First-principles data

- the gas-phase dissociation HfCp2Cl → HfCpCl + Cp: B2GP-PLYP-D3(BJ)//ωB97X-D3(BJ) (remark: not checked against measurements; a ground state's spin is unsure) energy required to break the bond at T = 0 K 4.75 eV